Simulation summary

1. isolated neutral H–Hf diatomic system, lowest of the calculated electronic states: scalar-relativistic r2SCAN energy gap between the two lowest electronic configurations found at 0.35 Å 0.15 eV, energy gap between the two lowest electronic configurations found at 0.4 Å 0.23 eV, energy gap between the two lowest electronic configurations found at 0.45 Å 0.32 eV, energy gap between the two lowest electronic configurations found at 0.5 Å 0.22 eV, energy gap between the two lowest electronic configurations found at 0.6 Å 0.25 eV, energy gap between the two lowest electronic configurations found at 0.7 Å 0.31 eV